Within r²SCAN, La4IrO7 (space group C2/m) is found to have a contrast of the reflectance between polarisations at 633 nm of 14 points, a mean ε2 of the transitions between bands from 800 to 2500 nm of 0.0, a mean absorption of a small sphere in water from 700 to 1350 nm of 10.0 μm² per μm³ and a mean absorption of a small sphere in water from 400 to 700 nm of 2.8 μm² per μm³.

Ba6Bi7O21 (space group R-3) was studied in r²SCAN, where its contrast of the reflectance between polarisations at 633 nm equals 1 points, its mean ε2 of the transitions between bands from 800 to 2500 nm equals 2.8, its mean absorption of a small sphere in water from 700 to 1350 nm equals 37.3 μm² per μm³ and its mean absorption of a small sphere in water from 400 to 700 nm equals 8.5 μm² per μm³.

KSc2ZrO2N2 (space group R-3m) was studied in r2SCAN+rVV10, where its contrast of the reflectance between polarisations at 633 nm equals 33 points.

Within r²SCAN, InSnO2 (space group I4mm) is found to have a contrast of the reflectance between polarisations at 633 nm of 1 points and a redness a* less yellowness b* of 17.

Ca3NdTbTe3Se2 (space group R3m) (wavelength: 633, thickness: 10) was studied in r²SCAN, where its contrast of the reflectance between polarisations at 633 nm equals 25 points.

Ca5BiO5 (space group P4/mmm) was studied in r²SCAN, where its contrast of the reflectance between polarisations at 633 nm equals 73 points.

CaYHf2N4 (space group Imma) was studied in r²SCAN, where its contrast of the reflectance between polarisations at 633 nm equals 2 points, its mean ε2 of the transitions between bands from 800 to 2500 nm equals 0.8, its mean absorption of a small sphere in water from 700 to 1350 nm equals 35.4 μm² per μm³ and its mean absorption of a small sphere in water from 400 to 700 nm equals 4.3 μm² per μm³.

KNaAu4 (space group F-43m) was studied in r²SCAN, where its contrast of the reflectance between polarisations at 633 nm equals 0 points.